Calculated properties

## SrAgCu2Sb2 [P-3m1], (10-10) surface, 11.4 Å film
SOGGA results
density of states within about 0.2 eV of the Fermi level: 0.456 states/eV per atom

## Ag₄Cu(110) slab [Pmmm], 4.5 Å thick
DFT-PBEsol results
remark: doubtful
density of states within about 0.2 eV of the Fermi level: 0.364 states/eV per atom

## Ta4W2Mo3 [P-3m1], (10-10) surface, 7.8 Å film
DFT-PBEsol results
density of states within about 0.2 eV of the Fermi level: 0.913 states/eV per atom

## ZrNiCuAl(11-20) slab [P-6m2], 8.3 Å thick
DFT-PBEsol results
density of states within about 0.2 eV of the Fermi level: 0.830 states/eV per atom